Computed values

We ran r2SCAN+rVV10 on an iridium-on-indium substitution in cubic AlAs<sub>4</sub>In<sub>3</sub> in P-43m (ordered alloy) (remark: this charge state isn't settled) and found that its Bader charge of the Ir atom (defect charge 0) is -0.19 e and its Bader charge of the Ir atom (defect charge -1) is -0.27 e.